| crystal | system | functional | remark | vertical position of the mobile cation relative to the layer centre (positive up) [Å] |
|---|---|---|---|---|
| CuInP₂S₆-type monolayer of CuLaP₂S₆ | relaxed from a polar start, dipole pointing down | DFT-LDA | the same calculation in r2SCAN+rVV10 missed its lab check; another form is lower than the polar one | 1.279 |